Computed values

| compound | symmetry | functional | shear modulus (Hill average) [GPa] | Young's modulus (Hill average) [GPa] | elastic constant C11 [GPa] | elastic constant C12 [GPa] | elastic constant C13 [GPa] | elastic constant C33 [GPa] |
|---|---|---|---|---|---|---|---|---|
| VHf₂CN₂ | P3m1, No. 156 | PET-OMAD-S (machine-learned potential) | 157.8 | 390.7 | 446.2 | 137.3 | 164.2 | 414.2 |